Simulation summary

compound	space group	case	method	remark	⁹¹Zr dipolar hyperfine term T (A∥ = a_iso + 2T) [MHz]
monoclinic zirconium oxide	P2_1/c	In-on-Zr substitution, charge 0, spin 1/2, about C1 symmetry, nucleus: Zr with 7 O at 2.06 to 2.28 Å, 2.13 Å from the atom with the most spin	r2SCAN on HSE06 geometries	a lower, rearranged state exists; the isotropic part lacks core polarization; in a test radical the isotropic part was over 25% off the all-electron value	0.40